Computed values

Formula  Space group  System  Functional  Result
RbFeO₆I  P312  P = 20 GPa  BLYP  largest spin moment on one atom 1.586 μB
CoNi₂Pd  P4/mmm  using the CoPt₂Pd cell parameters  TASK  density of states within about 0.2 eV of the Fermi level 1.055 states/eV per atom; mean Fermi velocity 3.246 10⁵ m/s; spin polarisation near the Fermi level -71.88 %; largest spin moment on one atom 2.163 μB